[rev-vdW-DF2] pristine Ni(111), ordered monolayer of the thiol C12H10S (R-SH → RS* + ½ H2, R = biphenyl-4-yl), 4.81 molecules per nm², 2 per cell (remark: not checked against measurements; uncertain by about 0.2 μB): FM slab spin moment difference, coated minus uncoated = -0.4 μB per molecule